Calculated properties

DFT (r2SCAN) gives Ta2W3Ti2 (R-3m) a mean density of states in a window of roughly ±0.2 eV centred on EF of 1.141 states/eV per atom.

optB86b-vdW gives intermetallic RuRh3 (Cmmm) a mean density of states in a window of roughly ±0.2 eV centred on EF of 1.228 states/eV per atom and an average band velocity magnitude at EF of 4.882 10⁵ m/s.

DFT (LDA) predicts that intermetallic Zr6PtIn (Pm-3) has a mean density of states in a window of roughly ±0.2 eV centred on EF of 1.109 states/eV per atom.

MS-PBEl gives intermetallic CaAg2Sn3 (P6/mmm) a mean density of states in a window of roughly ±0.2 eV centred on EF of 0.395 states/eV per atom.

DFT-PBEsol predicts that Fe2Ni3Cu (P4/mmm) has a mean density of states in a window of roughly ±0.2 eV centred on EF of 0.748 states/eV per atom, a spin polarization near the Fermi level of -37.38 %, a Hill shear modulus of 92.34 GPa, a polycrystalline Young's modulus (Hill) of 240.4 GPa, an elastic stiffness constant C11 of 357.3 GPa and an elastic stiffness constant C12 of 72.15 GPa.

DFT (r2SCAN) predicts that 9R copper has a mean density of states in a window of roughly ±0.2 eV centred on EF of 0.288 states/eV per atom, an average band velocity magnitude at EF of 10.73 10⁵ m/s, a Hill shear modulus of 57.68 GPa, a polycrystalline Young's modulus (Hill) of 154.7 GPa, an E − E_fcc of 6.35 meV per atom and a Poisson's ratio (Voigt–Reuss–Hill average) of 0.341. When Cu (Fm-3m) is measured, the Young's modulus is 125 GPa (annealed) and the Poisson's ratio is 0.355 (polycrystal, 300 K). When Cu (fcc, Fm-3m) is measured, the shear modulus is 48 GPa.

hybrid DFT (HSE06) predicts that AgCuPS4 (I-4) (-1.5% biaxial strain in the (001) plane) has a mean density of states in a window of roughly ±0.2 eV centred on EF of 0.547 states/eV per atom, an elastic strain energy of 1.217 meV per atom and an average in-plane stress (σxx + σyy)/2 (tensile > 0) of -0.572 GPa.

vdW-DF3-opt1 gives intermetallic La3CaMg2 (P4/mmm) a mean density of states in a window of roughly ±0.2 eV centred on EF of 0.941 states/eV per atom.

hybrid DFT (HSE06) predicts that intermetallic PtAu2 (C2/m) (+2.4% uniaxial strain along [100], other dimensions held) has a mean density of states in a window of roughly ±0.2 eV centred on EF of 0.348 states/eV per atom, an elastic strain energy of 6.083 meV per atom and a longitudinal stress in uniaxial tension (+) or compression (−) of 4.718 GPa.

WC predicts that intermetallic LaYCu4 (F-43m) has a mean density of states in a window of roughly ±0.2 eV centred on EF of 1.037 states/eV per atom.

hybrid DFT (HSE06) predicts that Co4Si (cobalt silicide) (I4/m) (-0.5% uniaxial strain along [001]) has a mean density of states in a window of roughly ±0.2 eV centred on EF of 0.230 states/eV per atom, a spin polarization near the Fermi level of 15.97 %, a maximum site-projected spin moment of 1.826 μB, an elastic strain energy of 0.164 meV per atom and a longitudinal stress in uniaxial tension (+) or compression (−) of -0.520 GPa.

DFT-PBEsol predicts that Ni4ZnAs3 (nickel zinc arsenide) (P-6m2) has a mean density of states in a window of roughly ±0.2 eV centred on EF of 0.597 states/eV per atom, a Hill shear modulus of 47.56 GPa, a polycrystalline Young's modulus (Hill) of 129.1 GPa, an elastic stiffness constant C11 of 195.0 GPa, an elastic stiffness constant C12 of 139.7 GPa and an elastic stiffness constant C13 of 116.4 GPa.